First-principles data

With r²SCAN, we obtain for the (10-11) surface plane of D019 YAl3 (P63/mmc, No. 194) (terminated by 2 Al, with Y beneath) a work function of 4.04 eV.

Calculations on the (100) surface plane of Heusler Ru2MnGe (terminated by 2 Ru, with MnGe beneath) with r²SCAN yield a work function of 4.15 eV.

With r²SCAN, we obtain for the (001) surface plane of Sc3Co2Si4 (C2/m, No. 12) (Sc-terminated, with Co beneath) a work function of 3.28 eV.

With r²SCAN, we obtain for the (100) surface plane of IrIn3 (P42/mnm, No. 136) (IrIn2-terminated, with IrIn2 beneath) a work function of 3.94 eV.

Calculations on the (0001) surface plane of 211 MAX phase Cr2AlC (Al-terminated, with Cr beneath) with r²SCAN yield a work function of 4.31 eV.

With r²SCAN, we obtain for the (101) surface plane of BaAg2Ge2 (I4/mmm, No. 139) (Ba-terminated, with Ag beneath) a work function of 1.66 eV.

With r²SCAN, we obtain for the (101) surface plane of HoZn2 (Imma, No. 74) (terminated by 2 Zn, with Ho beneath) a work function of 4.53 eV.

With r²SCAN, we obtain for the (0001) surface plane of V6C5 (P3112, No. 151) (terminated by half a plane of C, with 3 V beneath) a work function of 5.23 eV.